At the G0W0@ωB97X-D3(BJ)//ωB97X-D3(BJ) level, gaseous GaH3(NCMe) (name: (acetonitrile)trihydridogallium) (remark: not checked against measurements) shows a binding energy of occupied level 8, counted from the highest, with levels of like energy grouped of 26.2 eV and a binding energy of occupied level 9, counted from the highest, with levels of like energy grouped of 30.1 eV.